Simulation summary

Task: estimate the GGA-PBEsol result for a substitutional lithium impurity at the aluminum site in B2 nickel monoaluminide (Pm-3m, cubic) (remark: not checked against measurements).
Answer: elastic dipole P, with P_ij = P δ_ij (positive for expansion of the host) -1.8 eV

Q: What does r²SCAN give for magnesium at a substitutional site in diamond cubic elemental silicon (Fd-3m, cubic) (global-minimum configuration found for each charge state) (remark: the spin is unsure)?
A: The one third of the trace of the isotropic elastic dipole tensor, Tr(P)/3, in the +1 charge state with the Fermi energy at the valence-band edge (positive if the defect expands the lattice) is 7.4 eV.